According to r2SCAN, MgMoTe₂Cl₂ (space group P3m1) has an average electron effective mass of 0.89 m_e.
According to r²SCAN+rVV10, LiSrGe2 (space group Pnma) has a magnetic moment of 0.00 μB/atom.
At the PBEsol level, Li₆PtSi₂ (space group P3m1) shows a volume of 13.4 Å^3/atom.
At the optB86b-vdW level, PbGeBr₂Cl₂ (space group Pm) shows a volume of 30.7 Å^3/atom.